Calculated properties

r²SCAN gives Sb-121 Moessbauer spectrometry of AuSbOSe [P21] a ⟨δ⟩ relative to InSb of -4.67 mm/s.

r2SCAN+rVV10 predicts that Sb-121 Moessbauer spectrometry of Ca3LuSb3 [Cc] has a ⟨δ⟩ relative to InSb of 1.52 mm/s.

r2SCAN+rVV10 predicts that Sb-121 Moessbauer spectrometry of RhCuSb6 [C2/m] has a ⟨δ⟩ relative to InSb of -1.33 mm/s.

r2SCAN+rVV10 predicts that Sb-121 Moessbauer spectrometry of Sr2MgAu3Sb4 [P-4m2] has a ⟨δ⟩ relative to InSb of -0.48 mm/s.